{"formula": "gaseous Hf(OMe)4(thf)", "case": "thf: tetrahydrofuran", "xc": "PBE0-D3(BJ)", "closest Hf-O separation between the central atom and its ligands [Å]": 1.918, "upper end of the range of central Hf to ligand O distances [Å]": 2.396, "IAO partial charge of the central Hf atom [e]": 1.57, "Q_Bader of the central Hf [e]": 2.70}
{"formula": "gaseous Hf(OMe)4(AsH3)", "case": "name: (arsine)tetramethoxohafnium", "xc": "ωB97X-D3(BJ)", "min. Hf-O distance (centre to ligand) [Å]": 1.933, "longest center-to-ligand Hf–O distance [Å]": 1.976, "hafnium–arsenic distance [Å]": 2.996, "smallest As–Hf–O bond angle [deg]": 70, "largest angle subtended at Hf by As and O [deg]": 171, "smallest ∠(O–Hf–O) [deg]": 101}
{"formula": "gaseous Hf(OMe)4(CO)", "xc": "PBE0-D3(BJ)", "closest Hf-O separation between the central atom and its ligands [Å]": 1.911, "upper end of the range of central Hf to ligand O distances [Å]": 1.924, "interatomic distance between the central hafnium atom and the carbon atom of the ligand [Å]": 2.897, "IAO partial charge of the central Hf atom [e]": 1.52, "Q_Bader of the central Hf [e]": 2.70}
{"formula": "gaseous Hf(OMe)4(AsH3)⁺", "case": "doublet, rearranged, cation of: (arsine)tetramethoxohafnium", "xc": "ωB97X-D3(BJ)", "minimum Hf-O distance [Å]": 1.902, "hafnium–arsenic distance [Å]": 2.976}
{"formula": "gaseous Hf(OMe)3(SMe)", "case": "name: (methanethiolato)trimethoxohafnium", "xc": "ωB97X-D3(BJ)", "min. Hf-O distance (centre to ligand) [Å]": 1.915, "longest center-to-ligand Hf–O distance [Å]": 1.925, "hafnium–sulfur distance [Å]": 2.444, "smallest ∠(O–Hf–O) [deg]": 109, "largest oxygen–hafnium–oxygen bond angle [deg]": 111, "smallest O–Hf–S bond angle [deg]": 107}